According to ωB97X-D3(BJ), the transition state of the gas-phase ligand exchange RhCl(PF3)2 + SiH2I2 → RhI(PF3)2 + SiH2ClI (singlet path) has an imaginary frequency magnitude of 78 cm^-1 and a Hirshfeld partial charge summed over the first reactant's atoms of 0.05 e.
According to ωB97X-D3(BJ), the transition state of the gas-phase abstraction Rh(EtCp)(cod) + CH3 → Rh(cyclo[C(CH2CH2)CHCHCHCH])(cod) + CH4 (doublet path; cod: 1,5-cyclooctadiene) has an imaginary frequency magnitude of 1845 cm^-1, a Hirshfeld partial charge summed over the first reactant's atoms of 0.03 e and a summed atomic spin populations Σρ_spin of the reactant 1 fragment of 0.51.
At the ωB97X-D3(BJ) level, the transition state of the gas-phase reaction Hf(CH3)2Cp2 + SiH3OSiOSiH3 → Hf(Si(CH3)(OSiH3)2)(CH3)Cp2 (singlet path; second reactant: a molecular model of a twofold Si, which is a silylene; surface modeled: silica) shows an imaginary frequency magnitude of 31 cm^-1 and a Hirshfeld partial charge summed over the first reactant's atoms of 0.07 e.
At the ωB97X-D3(BJ) level, the TaF5 + GeH3 → TaF4 + GeH3F TS (abstraction, gas phase) (via the spin-doublet route) shows an imaginary frequency magnitude of 164 cm^-1, a tantalum–germanium interatomic distance for the additional bond joining the reactants of 2.88 Å, a Mayer bond order (MBO) of the additional Ta–Ge bond linking the reactants of 0.45, a Hirshfeld partial charge summed over the first reactant's atoms of -0.27 e and a summed atomic spin populations Σρ_spin of the reactant 1 fragment of 0.77.
At the B3LYP-D4/C-PCM level, TS2 (Sc–O bond cleavage, Sc2O3 model cluster Sc(OH)F(H2O)-OSc(OH)2(H2O), aqueous F⁻ etchant) (3 further explicit waters, etchant at 1 mol/L, a path on which the metal first binds the new group; at this point: Sc-O breaks) shows an imaginary frequency magnitude of 70 cm^-1.
At the ωB97X-D3(BJ) level, the transition state of the gas-phase ligand exchange Ni(CH3)Cl + Al(CH3)3 → Ni(CH3)2 + Al(CH3)2Cl (triplet path, step 2 of 2) shows an imaginary frequency magnitude of 44 cm^-1, a Hirshfeld partial charge summed over the first reactant's atoms of 0.01 e and a summed atomic spin populations Σρ_spin of the reactant 1 fragment of 1.88.
According to ωB97X-D3(BJ), the transition state of the gas-phase abstraction HfI4 + SiCl3 → HfI3 + SiCl3I (doublet path) has an imaginary frequency magnitude of 130 cm^-1, a Hirshfeld partial charge summed over the first reactant's atoms of -0.01 e and a summed atomic spin populations Σρ_spin of the reactant 1 fragment of 0.64.
At the ωB97X-D3(BJ) level, the Nb(CH3O)5 + N2H4 → Nb(NH2NH)(CH3O)4 + CH3OH TS (protolysis, gas phase) (singlet PES) shows an imaginary frequency magnitude of 733 cm^-1 and a Hirshfeld partial charge summed over the first reactant's atoms of 0.03 e.
According to ωB97X-D3(BJ), the transition state of the gas-phase protolysis Pt(MeCp)(CH3)3 + CH3C(O)OH → Pt(CH3C(O)O)(CH3)3 + MeCpH (singlet path; MeCpH: 1-methylcyclopentadiene) has an imaginary frequency magnitude of 1549 cm^-1 and a Hirshfeld partial charge summed over the first reactant's atoms of 0.11 e.
At the ωB97X-D3(BJ) level, the Ta(CH3O)5 + Si2H6 → TaH(CH3O)4 + CH3OSiH2SiH3 TS (ligand exchange, gas phase) (singlet PES) shows an imaginary frequency magnitude of 82 cm^-1, a tantalum–silicon interatomic distance for the additional bond joining the reactants of 3.06 Å, a Mayer bond order (MBO) of the additional Ta–Si bond linking the reactants of 0.19 and a Hirshfeld partial charge summed over the first reactant's atoms of 0.16 e.
According to ωB97X-D3(BJ), the AlH(C2H5)2 + H2 → AlH2(C2H5) + C2H6 TS (protolysis, gas phase) (singlet PES) has an imaginary frequency magnitude of 1378 cm^-1, an aluminum–hydrogen interatomic distance for the additional bond joining the reactants of 1.65 Å, a Mayer bond order (MBO) of the additional Al–H bond linking the reactants of 0.31 and a Hirshfeld partial charge summed over the first reactant's atoms of 0.02 e.
According to ωB97X-D3(BJ), the transition state of the gas-phase silylation Ni(dmap)2 + Si2H6 → Ni(SiH3)(dmap) + SiH3OCH(CH2N(CH3)2)(CH3) (triplet path; dmap: 1-dimethylamino-2-propoxide) has an imaginary frequency magnitude of 238 cm^-1, a nickel–silicon interatomic distance for the additional bond joining the reactants of 2.79 Å, a Mayer bond order (MBO) of the additional Ni–Si bond linking the reactants of 0.19, a Hirshfeld partial charge summed over the first reactant's atoms of 0.22 e and a summed atomic spin populations Σρ_spin of the reactant 1 fragment of 1.90.
According to ωB97X-D3(BJ), the transition state of the gas-phase protolysis HfCl4 + CH3C(O)OH → Hf(CH3C(O)O)Cl3 + HCl (singlet path) has an imaginary frequency magnitude of 669 cm^-1 and a Hirshfeld partial charge summed over the first reactant's atoms of -0.10 e.
According to ωB97X-D3(BJ), the transition state of the gas-phase ligand exchange Ti(CH3)CpCl2 + Al(CH3)3 → Ti(CH3)2CpCl + Al(CH3)2Cl (2-step reaction in the singlet state, step 1) has an imaginary frequency magnitude of 83 cm^-1 and a Hirshfeld partial charge summed over the first reactant's atoms of 0.22 e.
At the ωB97X-D3(BJ) level, the transition state of the gas-phase protolysis MoCl2F3 + HF → MoClF4 + HCl (doublet path) shows an imaginary frequency magnitude of 680 cm^-1, a Hirshfeld partial charge summed over the first reactant's atoms of 0.08 e and a summed atomic spin populations Σρ_spin of the reactant 1 fragment of 0.97.
At the ωB97X-D3(BJ) level, the Al(CH3O)(CH3)2 + CH3OH → Al(CH3O)2(CH3) + CH4 TS (protolysis, gas phase) (singlet PES) shows an imaginary frequency magnitude of 1277 cm^-1, an aluminum–hydrogen interatomic distance for the additional bond joining the reactants of 1.80 Å, a Mayer bond order (MBO) of the additional Al–H bond linking the reactants of 0.14 and a Hirshfeld partial charge summed over the first reactant's atoms of -0.03 e.